Calculated properties

Task: estimate the r2SCAN result for Au on Al's site in alpha-Al2O3 (space group R-3c) (net spin 1 μB at charge -1 and 0 μB at charge -2) (remark: such values missed their lab check).
Answer: E(q = -1, R_eq of q = -2) − E(q = -1, R_eq of q = -1) 1.38 eV, Huang–Rhys factor S for relaxation in charge state -1 from the geometry of charge state -2 60, effective phonon energy at charge -1, -1/-2 configuration coordinate 17 meV, E(q = -2, R_eq of q = -1) − E(q = -2, R_eq of q = -2) 1.67 eV, Huang–Rhys factor S for relaxation in charge state -2 from the geometry of charge state -1 77 and effective phonon energy at charge -2, -1/-2 configuration coordinate 17 meV

Q: What does TASK give for a Ga vacancy near the interface of pseudomorphic Al0.5Ga0.5N on GaN(0001) (1.6 Å into the GaN from interface 2, the N face, (000-1), of GaN against Al0.5Ga0.5N, at a site bonded to 4 N) (remark: one site in one model; a metastable level in HSE06; a broken-symmetry spin state; the same calculation in HSE06 missed its lab check)?
A: The +1/0 CTL relative to the GaN VBM is 0.04 eV.

Task: estimate the HSE06 ΔSCF result for an N atom (bonded to 4 Ga at 1.88 to 1.98 Å; 2.8 Å from the defect's centre; 1.4 Å into the GaN from the interface at the Ga face (0001) of GaN) at an O vacancy with added F (charge +1; 1.0 Å into the amorphous SiO2 from the interface at the Ga face (0001) of GaN) in a stack of polar-oriented GaN with SiO2 overlayers (remark: atoms' shifts narrowly missed their lab check; one small model of the interface).
Answer: N 1s XPS chemical shift relative to the average binding energy inside defect-free GaN 0.77 eV

Task: estimate the r2SCAN result for an O atom (bonded to 2 Ga and 2 Zn; 3.64 Å from the defect) at interstitial H (charge -1; as a hydroxyl; nearest metals Ga at 2.5 Å, Zn at 2.5 Å, Ga at 2.5 Å, Ga at 2.7 Å and Ga at 2.8 Å) in gallium zinc oxide (amorphous, 2 Ga per 1 Zn) (remark: not checked against measurements; a learned potential made the glass; metals trap two of the electrons; without the cell's charged background, about 0.2 eV higher per unit of positive charge; with the core hole its sign may differ).
Answer: O 1s binding energy shift without final-state effects, relative to the O average in the defect-free film 0.56 eV and initial-state chemical shift of the O 1s XPS binding energy from the same atom's defect-free value -0.09 eV

Q: What does optB88-vdW on rev-vdW-DF2 geometries give for an ordered monolayer of the amine C4H11N (R-NH2 → RNH2*, R = butyl) on bare TiN(100) (3.2 molecules per nm², 2 per cell) (remark: not checked against measurements)?
A: The grafting energy per molecule from the vapour onto the ungrafted surface (favourable when negative) is -1.37 eV.

Q: What does harmonic transition-state theory on rev-vdW-DF2 give for RhCl(PF3)2* + BH2* → Rh(PF3)2* + BH2Cl* on Rh(100) (remark: this method missed its lab check on barriers; a bond is so stretched that an adsorbate may be little more than its pieces; only an estimate, as no saddle converged; further bonds break past the saddle)?
A: The common logarithm of the rate constant of the forward reaction in s⁻¹ per site, at 200 °C and unit coverages is 2.1, the common logarithm of the rate constant of the forward reaction in s⁻¹ per site, at 300 °C and unit coverages is 3.9 and the common logarithm of the rate constant of the forward reaction in s⁻¹ per site, at 400 °C and unit coverages is 5.2.

Q: What does HSE06-D3//r2SCAN+rVV10 give for bare m-ZrO2(001) with adsorbed OH (molecular adsorption, coverage 0.93 nm⁻²) (remark: not checked against measurements; the surface is metastable, as it has a lower form; a bond of the surface opens)?
A: The adsorption energy E_ads (negative = exothermic) is -2.37 eV.

Task: estimate the PW6B95-D3(BJ)//ωB97X-D3(BJ) result for the gas-phase proton-transfer reaction NbH2F3 + H2 → NbH3F2 + HF (remark: the same calculation in ωB97M-V missed its lab check on transition metals' reaction enthalpies).
Answer: enthalpy of reaction at 298 K 117.5 kJ/mol

Q: What does HSE06 give for Cl at an interstitial site in amorphous In-Ga-Zn oxide (In:Ga:Zn = 2:3:1 at. ratio) (electron chemical potential at the CBM, ½Cl2 as the reservoir) (remark: a learned potential made the glass; not checked against measurements)?
A: The standard deviation of the site-dependent formation energy for the charge state q = -1 is 0.64 eV.

Q: What does r2SCAN give for C on Si's site next to Sn on Si's site in α-quartz SiO2 (space group P3221) (in its lowest form at each charge) (remark: the supercell may bias an open shell's anisotropy; not checked against measurements)?
A: The strain derivative of the defect formation energy, dE_f/dε, for biaxial tension in the (001) plane, q = +1, E_F at the VBM is 25 meV/%, the minimum ∂E_form/∂ε over orientations, uniaxial tension along [100] with lateral relaxation, charge state +1, Fermi level at E_v is -33 meV/% and the upper limit over orientations of the formation energy vs. tensile strain slope, uniaxial stress along [100], charge +1, Fermi energy at the valence band edge is 82 meV/%.

Q: What does binary-encounter-Bethe (BEB) theory on G0W0 levels//ωB97X-D3(BJ) give for gaseous La(NH2)(OiPr)2 (name: amidodiisopropoxolanthanum) (remark: not checked against measurements)?
A: The maximum total electron ionization cross section σ_max is 31.1 Å² and the electron energy at the peak of the ionisation cross section is 74 eV.

Task: estimate the LAK on r2SCAN geometries result for an O atom (bonded to 1 In and 2 Ga at 1.84 to 2.13 Å) in indium gallium oxide (amorphous, 1 In per 2 Ga) (undefected host, quenched structure no. 6) (remark: such values missed their lab check; a learned potential made the glass).
Answer: ¹⁷O quadrupole coupling C_Q (eQV_zz/h) 4.90 MHz

Q: What does r2SCAN+rVV10 give for the reaction H(g) → H(surface) on H adsorbed on clean ZrN(100), coverage 9.5 nm⁻² (surface unit cell of 0.84 nm²) (remark: not checked against measurements)?
A: The average ΔE of reaction over the coverage range from zero to the present coverage is -2.49 eV.

Task: estimate the optB88-vdW//rev-vdW-DF2 result for the reaction N2O* → NO* + N* on Ir(111) precovered with 3.1 acac per nm² (1.61 nm² cell, acac: acetylacetonate) (remark: not checked against measurements; an adsorbed state may be short-lived; the layer rearranges into a lower form than its reference; the layer has a lower arrangement that the search missed; the search may have missed a lower arrangement of the layer).
Answer: surface reaction energy ΔE, each adsorbate in its own cell -0.61 eV

Q: What does B3LYP-D4/C-PCM give for the first transition state in the aqueous cleavage of the Si-Si bond of SiF-Si across the dimer of a nine-atom cage cut from Si(100) and capped with H (a cluster model of silicon) by water (3 further explicit waters, in pure water, associative path; at this point: Si-O forms and H transfer)?
A: The Si–Si distance to the leaving group is 2.507 angstrom, the imaginary-mode frequency ν_i (magnitude) is 47 cm-1, the incipient Si–O bond length is 1.828 angstrom and the angle θ between the incipient bond and the bond to the leaving group (LG) is 161 °.

Q: What does optB88-vdW//rev-vdW-DF2 give for the decomposition of adsorbed MoCl4 to adsorbed MoCl3 and adsorbed Cl on silicon-terminated tetragonal MoSi2(112) with 16.9 extra silicon atoms preadsorbed per square nanometer (1.24 nm² surface supercell) (remark: the same calculation in rev-vdW-DF2 missed its lab check on clean surfaces' barriers; the layer has a lower arrangement that the search missed; the surface itself rearranges; counts from the reactant's rearranged layer; the barrier may be too low, as DFT didn't follow the whole path; the clean surface's value is doubtful)?
A: The coverage-induced shift of the transition-state energy from its clean-surface value, both relative to the gas phase is -0.05 eV.

Task: estimate the RPBE at r2SCAN's lattice result for a C antisite on the Si site next to Ga substituting for Si (CSi–GaSi) in 4H-SiC (space group P6_3mc, hexagonal) (4H polytype, charge -1, Cs symmetry, local vibrational mode: the 2nd highest of 4, mostly of atoms other than the defect's C, in a phonon gap) (remark: its lab check passed, but had no case like this).
Answer: harmonic wavenumber 695 cm-1

Task: estimate the LAK on r2SCAN geometries result for a Ga atom (with a share of the trapped electrons; neighbours O at 1.90, 1.95 and 2.04 Å; nearest metal In at 2.66 Å; 2.61 Å from the defect) at interstitial H (charge -1; as a hydroxyl; nearest metals Ga at 2.4 Å, Ga at 2.6 Å, Ga at 2.7 Å, Ga at 2.7 Å and Ga at 2.8 Å) in amorphous In-Ga oxide (In:Ga = 1:5) (remark: such values missed their lab check; a learned potential made the glass; metals trap two of the electrons, and in HSE06 such forms are almost never as stable as charge +1).
Answer: NQCC C_Q for Ga-71 -37.4 MHz and η_Q 0.33

Task: estimate the B2GP-PLYP-D3(BJ)//ωB97X-D3(BJ) result for the gas-phase dissociative electron attachment e⁻ + SbH2(NiPr2) → SbH(NiPr2) + H⁻ (remark: not checked against measurements).
Answer: reaction threshold energy from thermochemistry at 0 K 1.99 eV

Task: estimate the r2SCAN+rVV10 result for a gain peak (mostly the bend of CH bonded to two C; the higher in wavenumber of 2 such) in the infrared difference spectrum (after less before, reacting groups only, field normal to the surface, 20 cm-1 line width) of the step aniline → NHPh* + H* (aniline dissociates at a bond to H) on bare Cu(111) (0.9 nm² cell) (remark: not checked against measurements; the product may have lower forms).
Answer: increase in infrared intensity per cell (equivalent single line of the same height) 2.5 km/mol

Q: What does r2SCAN+rVV10 give for Pca2₁ Hf0.5Zr0.5O2 with Sc on 12.5% and Mo on 6.25% of the cation sites (zero pressure, one Hf13Zr13Sc4Mo2O64 SQS)?
A: The average Z*_Born(Sc) is 4.08 e, the average Z*_Born(Hf) is 5.30 e, the average Z*_Born(Zr) is 5.35 e, the average Z*_Born(Mo) is 6.24 e and the average Z*_Born(O) is -2.61 e.

Q: What does ωB97M-V/SMD//B3LYP-D4 with no outer waters give for TiO(C6H4NO2)(OH)3²⁻ (aq) (distorted octahedral, singlet, ligand bound by 1 carboxyl O and 1 ring N; ligand, in any protonation state: picolinate)?
A: The Wiberg bond order between titanium and the coordinated ring nitrogen is 0.24, the Wiberg bond index between Ti and the carboxyl O of the ligand is 0.15, the Ti–O(oxo) WBI is 1.72, the lowest Ti–hydroxide bond order (Wiberg) is 0.64 and the WBI_max(Ti–OH) is 0.65.

Q: What does G0W0@ωB97X-D3(BJ)//ωB97X-D3(BJ) give for gaseous Rh(MeCp)(cod) (name: (1,5-cyclooctadiene)(methylcyclopentadienyl)rhodium) (remark: not checked against measurements)?
A: The ionization energy of occupied level 13, counted from the highest, degenerate levels grouped is 12.8 eV, the ionization energy of occupied level 14, counted from the highest, degenerate levels grouped is 13.3 eV, the ionization energy of occupied level 15, counted from the highest, degenerate levels grouped is 13.7 eV, the ionization energy of occupied level 16, counted from the highest, degenerate levels grouped is 14.3 eV, the ionization energy of occupied level 17, counted from the highest, degenerate levels grouped is 14.5 eV and the ionization energy of occupied level 18, counted from the highest, degenerate levels grouped is 15.1 eV.

Task: estimate the ωB97M-V//r2SCAN+rVV10 result for the reaction Al(CH3)2* → AlCH3* + CH3* (decomposition of an adsorbed fragment; the group's CH3 moves to a surface Ga atom that is bonded to its site, and its Al atom bonds to a surface Ga atom that is bonded to its site) at two bonded surface atoms (Ga-CH3 and Sb-Al(CH3)2) on otherwise clean GaSb(110) (1.58 nm² cell) (remark: not checked against measurements; the surface rearranged as it relaxed).
Answer: reaction energy 0.61 eV

Q: What does r2SCAN+rVV10 give for the (0001) surface of GaN, three quarters of its topmost gallium atoms capped by NH2 and the remainder by NH3, after exchanging 1.0 NH2 per square nanometer for bromine (surface unit cell of 1.05 nm²) (remark: from a provisional projection; the polar slab has an unscreened field)?
A: The initial-state average ICOHP of the back bonds to N left unbroken, for surface Ga that gains 1 added Br neighbours is -5.66 eV and the average Ga-N back-bond ICOHP after surface modification (unbroken bonds, surface Ga with 1 added Br) is -5.96 eV.

Task: estimate the RPBE on rescaled r2SCAN geometries result for a free-standing 2.84 nm thick (111) film of Al2Sc (space group Fd-3m) (25 atomic layers, both faces Al-terminated and cut 1.64 Å above the next Sc layer) (remark: this method missed its lab check on elements' work functions).
Answer: work function 4.23 eV

Q: What does a collision-limit estimate on ωB97M(2)//PBE0-D3(BJ) give for the gas-phase reaction [AlMeCl2]2 → 2 AlMeCl2 (remark: not checked against measurements)?
A: The log10 of an upper bound on the high-pressure rate constant in s⁻¹ at 200 °C is 5.8, the log10 of an upper bound on the high-pressure rate constant in s⁻¹ at 300 °C is 8.1 and the log10 of an upper bound on the high-pressure rate constant in s⁻¹ at 400 °C is 9.8.

Task: estimate the HSE06 at r2SCAN's lattice result for Al substituting for La next to Ge substituting for La (AlLa–GeLa) in A-type La2O3 (charge state -1, C1 symmetry, close to Cs).
Answer: average Al–O bond length over 4 bonds to the defect Al 1.797 angstrom

Task: estimate the DD-RSH-CAM result for an interstitial Pt atom (Pt_i) in GaAl7N8 (space group Cm, monoclinic) (alloy with an ordered atomic arrangement) (remark: a lower state may be missing; not converged with the cell's size; this method missed its lab check on levels).
Answer: ZPL of the conduction-band-to-defect transition (initial charge state +1) 3.73 eV, relaxation energy for electron capture in charge state +1 1.24 eV, peak emission energy E_em for electron capture at charge +1 (if radiative) 2.49 eV and emission bandwidth at 300 K for electron capture by a center of charge +1 0.70 eV

Task: estimate the LAK on r2SCAN geometries result for an H atom (neighbours Ga at 1.54 Å (which has 3 O); nearest O at 2.86 and 2.87 Å) at an O vacancy holding one H (charge 0; as H on metal; the missing O was bonded to 3 Ga; nearest metals Ga at 1.6 Å, Ga at 1.8 Å, Ga at 2.3 Å, Ga at 3.3 Å and Ga at 3.7 Å) in glassy Ga2O3 (remark: not checked against measurements; a learned potential made the glass; this form is never the stable one in HSE06).
Answer: ¹H isotropic hyperfine coupling constant 102 MHz, principal value of A(¹H) with the smallest magnitude 99.0 MHz, ¹H HFCC (intermediate-magnitude principal component) 100 MHz and principal hyperfine parameter A_ii of ¹H (largest in magnitude) 106 MHz

Task: estimate the PBEsol on r2SCAN geometries result for amorphous W50Si20N30 with one W atom replaced by Sn (arithmetic mean over sites) (remark: not checked against measurements; a learned potential made the glass; only 1 site gave a value; sites were chosen for an easy hop of the host's atom).
Answer: E_bind to an adjacent W vacancy (> 0 for attraction) 0.59 eV, E_m (hop into adjacent W vacancy) 0.62 eV and ΔQ relative to W self-diffusion (ΔE_m − E_b, vacancy mechanism, E_b > 0 for attraction) -1.89 eV

Task: estimate the rev-vdW-DF2 on r2SCAN+rVV10 geometries result for single Pb atom on freestanding 1T-PtSe2 monolayer with one Se vacancy in the top Se layer (remark: not checked against measurements; may not be converged; assumes that the spin changes freely).
Answer: activation energy for passing through the sheet from above, starting from the landing site 2.64 eV and activation energy for passing through the sheet from below, starting from the landing site 1.77 eV